Within PET-OMAD-S (machine-learned potential), KScSe2 [No. 164] is found to have an energy of formation of -1.61 eV/atom. Within HSE, ordered Al0.5In0.5F2 [No. 15] (remark: doubtful) is found to have an energy of formation of -3.05 eV/atom.